Calculated properties

With HSE06, we obtain for the (010) surface of monoclinic wolframite-type copper tungstate (P2/c, #13) (5.5 Å film) (remark: not the ground state) a magnetic moment per atom of 0.2 μB per atom.
Calculations on the (100) surface of Co3PtNi2 (C2/m, #12) (11.4 Å film) with LDA yield a magnetic moment per atom of 1.2 μB per atom.
With r²SCAN, we obtain for CrCoIr2 (P4/mmm, #123) (remark: doubtful) a magnetic moment per atom of 0.0 μB per atom.
Calculations on the (100) surface of CoPtNi2 (I4/mmm, #139) (9.0 Å film) with optB88-vdW yield a magnetic moment per atom of 0.9 μB per atom.
With r²SCAN, we obtain for a (001)-oriented slab of Fe4Zn3 (about 10 Å thick ({100} on the underlying cubic axes), with Hg for the outermost Zn) a magnetic moment per atom of 1.6 μB per atom.
Calculations on FePtCo2Mn8 (Pm, #6) with LDA (remark: doubtful: the run may have ended in a false, metastable or unconverged electronic or spin state) yield a magnetic moment per atom of 0.0 μB per atom.
With mBEEF, we obtain for CaCrMoO6 (Cm, #8) a magnetic moment per atom of 0.2 μB per atom.
Calculations on Fe2Ir (Cmcm) with PBEsol (remark: not the ground state; doubtful) yield a magnetic moment per atom of 0.0 μB per atom.
With HSE06, we obtain for the (001) surface of Pd2Ni (I4/mmm, #139) (10.9 Å film) (remark: doubtful: the cells may be in different spin or electronic states, so their differences needn't come from the stated change) a magnetic moment per atom of 0.6 μB per atom.
Calculations on CsVAs2S7 (C2, #5) with r²SCAN yield a magnetic moment per atom of 0.2 μB per atom.
Calculations on a freestanding sheet of HfZrV2S8 (C2/m, #12) (2 layers) with rVV10 yield a magnetic moment per atom of 0.2 μB per atom.
Calculations on the (0001) surface of CoPd (R-3m, #166) (8.4 Å film) with HSE06 (remark: doubtful: the cells may be in different spin or electronic states, so their differences needn't come from the stated change) yield a magnetic moment per atom of 1.2 μB per atom.
Calculations on the (100) surface of Mn2CoAl2B2 (Cmmm, #65) (7.1 Å film) with PBEsol yield a magnetic moment per atom of 0.6 μB per atom.
Calculations on the (100) surface of Sr2MnO3Cl (P4/nmm, #129) (7.7 Å film) with LDA yield a magnetic moment per atom of 0.6 μB per atom.
With vdW-DF2, we obtain for Cs2VF4 (I4/mmm, #139) (remark: not the ground state) a magnetic moment per atom of 0.4 μB per atom.
With PBEsol, we obtain for a (110) film of CrAl (about 11 Å thick, with Zn for the outermost Al) (remark: doubtful) a magnetic moment per atom of 0.2 μB per atom.
With WC, we obtain for Fe2Pt2Cu3Ni3 (Pm, #6) a magnetic moment per atom of 0.7 μB per atom.
Calculations on a (010)-oriented slab of CdNiF4 (about 10 Å thick ({110} on the underlying tetragonal axes), with Br for the outermost F) with LDA yield a magnetic moment per atom of 0.3 μB per atom.
Calculations on Mn3FeB4 (Pm, #6) with r2SCAN+SOC yield a magnetic moment per atom of 1.0 μB per atom.
Calculations on the (001) surface of NdTeCl (P4/nmm, #129) (8.0 Å film) with HSE06 yield a magnetic moment per atom of 1.0 μB per atom.
Calculations on a freestanding sheet of Mn2GeI6 (P-31m, #162) (2 layers) with LDA+U (remark: not the ground state) yield a magnetic moment per atom of 1.1 μB per atom.
Calculations on the (10-10) surface of GdNiAl (P-62m) (17.7 Å film) with HISS yield a magnetic moment per atom of 2.5 μB per atom.
With HSE06, we obtain for the (100) surface of CoCu5Al (I4mm) (5.2 Å film) (remark: doubtful: the cells may differ in a second way, such as a distortion that only some of them made, so their differences needn't come from the stated change) a magnetic moment per atom of 0.3 μB per atom.
With PBEsol+SOC, we obtain for Sr2MnReSi2 (P-4m2) a magnetic moment per atom of 0.4 μB per atom.
With HISS, we obtain for a freestanding sheet of HfTiVSe6 (Cm, #8) (2 layers) a magnetic moment per atom of 0.2 μB per atom.
With SOGGA, we obtain for the (100) surface of NpAl4 (Imma, #74) (4.4 Å film) (remark: not the ground state; doubtful) a magnetic moment per atom of 0.9 μB per atom.
With r²SCAN, we obtain for the (001) surface of Eu5Pd2 (C2/c, #15) (11.4 Å film) a magnetic moment per atom of 5.3 μB per atom.
Calculations on the (101) surface of Fe4CoGa (P4/mmm, #123) (10.8 Å film) with PBEsol yield a magnetic moment per atom of 1.9 μB per atom.
Calculations on Gd2CuO4 (I4/mmm) with PBEsol yield a magnetic moment per atom of 2.0 μB per atom.
Calculations on neodymium scandate (Pnma, #62) with mTASK yield a magnetic moment per atom of 0.6 μB per atom.
Calculations on the (11-20) surface of TiVN (P3m1, #156) (7.2 Å film) with optB88-vdW yield a magnetic moment per atom of 0.1 μB per atom.
Calculations on TaMnFe2Co4As4 (Pm, #6) with PBEsol yield a magnetic moment per atom of 0.7 μB per atom.